First-principles data

| compound | space group | system | method | result |
|---|---|---|---|---|
| YAlTeO6 | P-31c | - | Slack's formula on r²SCAN's elastic constants | lattice thermal conductivity estimated with the Slack equation at room temperature 9.5 W m⁻¹ K⁻¹ |
| Ca2TaMoO6 | P21/c | (001) surface | r²SCAN+U | surface energy σ 1.44 J m⁻² |
| LaCuOTe | P4/nmm | gap: HSE06, wavelength: 589, thickness: 500 | r²SCAN with spin-orbit coupling, by independent particles and with the shift to HSE06's gap | difference in optical absorption threshold between polarizations including spin-orbit interaction 0.80 eV; maximum theoretical photovoltaic efficiency of a 500 nm thick absorber layer including spin-orbit coupling 15.1 %; independent-particle electronic dielectric constant ε_∞ with SOC 7.52 |
| In4S | I4/m | (210)-oriented surface | r²SCAN+rVV10 | surface energy σ 0.43 J m⁻² |
| Ni34Mn3O40 | I4/mmm | - | r²SCAN+U | MFP above which phonons contribute half of κ_L at room temperature from the Boltzmann transport equation with r²SCAN+U 162.9 nm; Γ_4ph/Γ_total of heat-carrying phonons at room temperature (r2SCAN+U, BTE) 3.7 % |
| Y2Fe2Si2B | C2/m | - | DFT-r2SCAN | ΔH_f -0.57 eV per atom |
| Sr4SnO6 | R-3c | - | DFT-HSE06 | computed E_g^dir 4.72 eV; bandgap calculated with spin–orbit coupling (SOC) 4.69 eV |
| SbAsSe3 | P21/c | - | r²SCAN+rVV10 | ΔH_f -0.20 eV per atom |
| CdAlSbTe | Pmn21 | gap: own, wavelength: 589, thickness: 500 | r²SCAN with independent particles and HSEsol's gap, where absorption reaches 1 per μm | absorption onset (α = 1 μm⁻¹) 1.96 eV |
| Zr2NiGa3 | Cm | - | DFT-r2SCAN | r2SCAN resistivity of a square wire of width 8 nm at room temperature, including any spin-orbit correction 56.4 uOhm cm; Drude relaxation time at room temperature (r2SCAN, with any spin-orbit correction) 10.9 fs; phonon-limited resistivity at 77 K from the Ziman formula (r2SCAN, including any spin-orbit correction) 6.79 uOhm cm; unscreened plasma frequency (r2SCAN, spin-orbit corrected where applicable) 3.29 eV; temperature coefficient of the phonon-limited resistivity at room temperature (r2SCAN, with any spin-orbit correction) 0.358 % per K; electrical resistivity anisotropy ratio (max/min) 1.74 |
| Zr2PbSi3 | Pmmn | - | DFT-r2SCAN | average volume per atom 19.1 Å^3/atom |
| ordered GdI0.5Cl2.5 | Pm | - | Boltzmann equation in the hybrid HSE06+D3 | off-diagonal fraction κ_OD/κ_L at room temperature from phonon Boltzmann transport at the HSE06 level 13.58 %; average phonon linewidth-to-frequency ratio at room temperature from the Boltzmann transport equation with HSE06 3.63 % |